At the r2SCAN level, Ca3Dy2Ge3O12 (Ia-3d) shows a shear modulus of 53 GPa and a Young's modulus of 138 GPa.